Simulation summary

| Compound | Space group | System | Functional | Remark | Result |
|---|---|---|---|---|---|
| copper titanium sulfide (CuTiS2) | R3m, #160 | (11-20) surface | r²SCAN | - | surface energy γ 0.57 J/m^2 |
| cesium terbium sulfide (CsTbS2) | R-3m, #166 | H interstitial defect (H_i) | r2SCAN+rVV10, against HSE06's band edges | 4f levels left out | ionization energy of the deepest defect level, measured from the nearer band edge 0.98 eV; position of the defect's donor level below E_CBM 0.98 eV; acceptor level position above Ev 2.01 eV |
| Nb5Ge3B | P63/mcm | (21-30) surface | r²SCAN | - | work function Φ 4.50 eV |
| yttrium rhodium arsenide (YRh6As4) | P-6m2, #187 | - | r²SCAN | - | V/N 15.5 Å³/atom |